First-principles data

| Crystal | Space group | Case | lab value | Method | Result |
|---|---|---|---|---|---|
| YKO2 | R-3m, No. 166 | - | - | G0W0 from r²SCAN | calculated Eg,dir − Eg (G0W0, no excitonic effects) 0.07 eV |
| Cd3Rb2 | P-3, No. 147 | - | - | r²SCAN+rVV10 | magnetization M 0.00 Bohr magnetons per atom |
| ordered BaHf0.5Ti0.5O3 | P4mm, No. 99 | - | - | r2SCAN meta-GGA | magnetization M 0.00 Bohr magnetons per atom |
| Mo2WMg2O8 | Cmc2_1, No. 36 | - | - | r2SCAN meta-GGA | magnetization M 0.00 Bohr magnetons per atom |
| InTe | P6_3/mmc, No. 194 | - | - | HSE06 hybrid DFT | magnetization M 0.00 Bohr magnetons per atom |
| delafossite YCuO2 | R-3m | temperature: 300, grain: 20 | - | Boltzmann equation in PET-MAD, on a structure that the potential relaxed and DFT didn't | mean lattice thermal conductivity κL at room temperature (BTE, machine learning potential) 22.22 W/m-K; largest eigenvalue of the κl tensor at room temperature (MLIP + BTE) 26.36 W/m-K; κL along the lowest-κ direction at room temperature (MLIP, BTE) 20.15 W/m-K; κph anisotropy ratio (max/min, 300 K, MLFF + BTE) 1.31; κL,avg (300 K, isotopically pure, BTE, MLIP) 22.45 W/m-K; average phonon linewidth-to-frequency ratio at room temperature from the Boltzmann transport equation with a machine-learned interatomic potential 1.6 % |
| Ti2HfScN4 | P4/mmm, No. 123 | - | - | r2SCAN meta-GGA | density 7.41 g/cc; formation energy with respect to competing phases 57 meV atom⁻¹; atomisation energy per atom 6.83 eV/atom; DOS at the Fermi level 0.37 per eV per atom |
| Al2Se3 | Cc, No. 9 | - | band gap = 3.1 eV (α, monoclinic) | HSE06 hybrid DFT | calculated band-gap energy 2.90 eV |
| 1T'''-MoS2 | - | - | - | HSE06 hybrid DFT | calculated band-gap energy 1.29 eV |
| Pt2TeCl2 | Ibam, No. 72 | - | - | r²SCAN+rVV10 | atomic volume 24.9 A^3/atom |
| Ni3Rb2S4 | Fmmm, No. 69 | - | - | r²SCAN, of the electrons alone, at long wavelengths | index of refraction (n) 2.486; birefringence Δn 0.661 |
| CsTlCuI3 | Cmcm | no spin | - | r²SCAN+rVV10 | ΔEf -0.86 eV/atom |
| ZnGeO3 ilmenite | - | - | - | a calculation of effective masses (r²SCAN on HSE06's structure, without spin-orbit coupling) | effective hole mass mh* along the direction of smallest mass 1.88 m_0; hole effective mass in the heaviest direction 4.87 m_0; separation ΔE between the top valence band and the next lower band at the hole band edge 0.31 eV; minimum CB to CB+1 separation ΔE_min around the CBM 3.67 eV; minimum splitting between the top two valence bands near the VBM 0.00 eV; splitting between the spin-up and spin-down conduction band minima 0.00 eV |
| AsOBr | Pbcm, No. 57 | - | - | r²SCAN+rVV10 | density 4.11 g/cc; formation energy with respect to competing phases 45 meV atom⁻¹; atomisation energy per atom 3.35 eV/atom |
| LiGaF3 | P-1 | - | - | r2SCAN meta-GGA | magnetization M 0.00 Bohr magnetons per atom |
| CoPdAs | P4/nmm | - | - | r2SCAN meta-GGA | atomic volume 13.7 A^3/atom |
| SrLi4N2 | Pmmm, No. 47 | - | - | r2SCAN meta-GGA | density 2.45 g/cc; formation energy with respect to competing phases 10 meV atom⁻¹; atomisation energy per atom 3.05 eV/atom |
| ThCoSi | P63/mmc | - | - | r2SCAN meta-GGA | magnetization M 0.21 Bohr magnetons per atom |
| AgPd2H2 | I4/mmm, No. 139 | - | - | DFT (PBEsol) | logarithmic average phonon frequency ω_log 41.6 meV; λL (clean limit) 42 nm; intrinsic coherence length ξ0 191 nm; Fermi-surface variation of the superconducting energy gap Δ 105 %; product λ⟨ω²⟩ of EPC constant and mean square phonon frequency 1428 meV² |
| NiMo3B3 | Cmcm, No. 63 | - | - | r2SCAN meta-GGA | density 8.78 g/cc; formation energy with respect to competing phases -3 meV atom⁻¹; atomisation energy per atom 6.24 eV/atom; DOS at the Fermi level 0.35 per eV per atom |
| Na2B2F4H4 | P1, No. 1 | - | - | r2SCAN meta-GGA | calculated Eg^dir 7.19 eV |
| Au4Ca3P4 | P-3m1, No. 164 | - | - | r²SCAN+rVV10, from the optical spectrum | Drude plasma frequency 3.80 eV |
| Zr2TiPt | P42/mmc | - | - | r2SCAN meta-GGA | magnetization M 0.00 Bohr magnetons per atom |
| BiAgSCl2 | Cmcm, No. 63 | - | - | r²SCAN+D4 | ΔEf -0.80 eV/atom |